Simulation summary

BaCdBiF (space group P4/nmm, tetragonal), -1% uniaxial strain along [001] by PBE -> mean transverse strain ε$_{trans}$ 0.269 %
Nb8Al2C3N3 (space group P-3m1), +1.5% uniaxial strain along [0001] by PBE -> mean transverse strain ε$_{trans}$ -0.386 %
tetragonal CaTiO$_3$, -2% uniaxial strain along [110] by r²SCAN -> mean transverse strain ε$_{trans}$ 0.400 %
TiRuIrAl (space group P4mm), -1% uniaxial strain along [110] by PBEsol -> mean transverse strain ε$_{trans}$ 0.265 %